First-principles data

Calculations on InGaGe (P6₃/mmc) with PET-OMat-S (machine-learned potential) (remark: doubtful: it relaxed to a cell whose proportions differ from the given one's by over 8%) yield a volume of 25 Å³ per atom.